First-principles data

methylated amorphous SiO2 (a model of SiOCH), with 2.8 Si-CH3 and 1.4 OH per nm², reaction Ru(chd)(CO)3 → Ru(chd)(CO)2* + CO (Ru(chd)(CO)3 = tricarbonyl(1,3-cyclohexadiene)ruthenium) at a full inhibitor layer of (dimethylamino)trimethylsilane (bound by SiMe3(NMe2) + H* → SiC3H9* + C2H7N; 0.7 per nm²), 1.45 nm² cell, gas at 10 Pa; transition-state theory on r2SCAN+rVV10 (remark: not checked against measurements; a product has no bond to the surface, and might desorb; one patch of a glass that a learned potential made; the slab may have a lower form; with estimated vibrations); log10 of the reverse rate constant in s⁻¹ (250 °C): 12.5; Arrhenius activation energy of desorption of the gaseous product (250 °C): 0.21 eV; log10 of the prefactor of desorption of the gaseous product in s⁻¹ (250 °C): 14.7; log10 of the rate constant of desorption of the gaseous product in s⁻¹ (250 °C): 12.6